a-In–Ga–Zn–O with cation ratio In:Ga:Zn = 1:3:6, O atom (bonded to 1 In and 3 Zn; 3.42 Å from the defect) at an O vacancy with one H 2.4 Å away (charge -1; as H on metal; the missing O was bonded to 2 In, 1 Ga and 1 Zn; the metals nearest to the vacant site are In at 1.7 Å, Ga at 1.9 Å, Zn at 2.3 Å, In at 2.6 Å and Zn at 3.4 Å) by r²SCAN (remark: not checked against measurements; a learned potential made the glass; it may ionize in a larger cell; metals trap two of the electrons, and in HSE06 such forms are almost never as stable as charge +1; without the cell's charged background, about 0.2 eV higher per unit of positive charge; with the core hole its sign may differ) -> initial-state oxygen 1s core-electron binding energy minus its mean value in the film without defects -0.46 eV, O 1s BE shift (initial state only, same atom, defective minus pristine) -0.27 eV
Mo2C (dimolybdenum carbide) (space group Pbcn, No. 60), O interstitial (O_i), another low-energy site, O with 4 Mo and 3 C neighbors, 1.54 Å from the nearest ideal Mo lattice position by r²SCAN -> d_min(O-Mo) 1.94 Å, d_min(O-C) 2.30 Å
tetragonal perovskite barium titanate, Sc at the Ti position (Sc_Ti), atoms exchanged with reservoirs of the pure elements by r2SCAN with HSE06 band edges (remark: the perfect host is probably unstable at 0 K; not checked against measurements) -> ΔH_f (E_F = E_VBM + E_g/2) 0.35 eV, most stable charge state with the Fermi level at midgap -1 e
amorphous Ga-Zn-O with Ga:Zn = 5:1, O atom (bonded to 4 Ga; 2.74 Å from the defect) at an O vacancy with one H 3.9 Å away (charge +1; as H on metal; the missing O was bonded to 3 Ga; the metals nearest to the vacant site are Ga at 1.8 Å, Ga at 2.1 Å, Ga at 2.4 Å, Ga at 2.9 Å and Ga at 3.2 Å) by r²SCAN (remark: not checked against measurements; a learned potential made the glass; without the cell's charged background, about 0.2 eV higher per unit of positive charge; with the core hole its sign may differ) -> initial-state oxygen 1s core-electron binding energy minus its mean value in the film without defects -0.06 eV, O 1s BE shift (initial state only, same atom, defective minus pristine) 0.07 eV